Computed values

## RuCoCu2Al5 (Imm2, no. 44), (010) slab, thickness t = 18.5 Å
r²SCAN results
remark: doubtful: it includes the strain energy of another functional's geometry
surface energy: 1.5 J/m2

## Nb2Mo3Si10 (Fmmm), (001) surface, 11.4 Å film
PBEsol results
surface energy: 2.2 J/m2

## BaCuGa3 (I4mm, no. 107), (100) slab, thickness t = 8.8 Å
PET-OMat-S (machine-learned potential) results
surface energy: 0.6 J/m2

## Nb2AsP (Imm2), (010) surface, 5.1 Å film
r²SCAN results
surface energy: 2.5 J/m2

## Hf2CrN3 (Immm), (001) surface, 18.4 Å film
HSEsol results
remark: doubtful: it includes the strain energy of another functional's geometry
surface energy: 3.1 J/m2

## NiZnAs (P4/nmm, no. 129), (001) slab, thickness t = 22.1 Å
PBEsol results
surface energy: 1.0 J/m2

## SrCuCrAs2 (I-4m2, no. 119), (100) slab, thickness t = 8.0 Å
HSE06 results
remark: doubtful: it includes the strain energy of another functional's geometry
surface energy: 0.7 J/m2

## CoPdNi3 (Cm, no. 8), (010) slab, thickness t = 7.6 Å
HISS results
remark: doubtful: it includes the strain energy of another functional's geometry
surface energy: 1.4 J/m2

## CsLiTiF6 (P312, no. 149), (11-20) slab, thickness t = 10.6 Å
r²SCAN results
surface energy: 0.6 J/m2

## Ti2In3 (P4/m, no. 83), (100) slab, thickness t = 10.1 Å
HSE06 results
remark: doubtful: it includes the strain energy of another functional's geometry
surface energy: 1.3 J/m2

## Ir2NiO6 (P42/mnm, no. 136), (100) slab, thickness t = 4.4 Å
PET-OMat-S (machine-learned potential) results
surface energy: 1.6 J/m2

## RuPdP (F-43m), (110) surface, 5.9 Å film
HSE06 results
remark: doubtful: it includes the strain energy of another functional's geometry
surface energy: 1.6 J/m2

## MnNi2Al3 (P4/mmm, no. 123), (110) slab, thickness t = 7.9 Å
MACE-MPA-0 (machine-learned potential) results
surface energy: 1.6 J/m2

## TiCo (Pnma, no. 62), (100) slab, thickness t = 7.8 Å
r2SCAN+rVV10 results
surface energy: 2.8 J/m2

## ordered ZrIn0.5Al0.5 (P4/mmm, no. 123), (110) slab, thickness t = 4.3 Å
PET-OMAD-S (machine-learned potential) results
surface energy: 1.4 J/m2

## RhAuIn4 (P4/mmm, no. 123), (101) slab, thickness t = 14.8 Å
SevenNet-0 (machine-learned potential) results
surface energy: 0.5 J/m2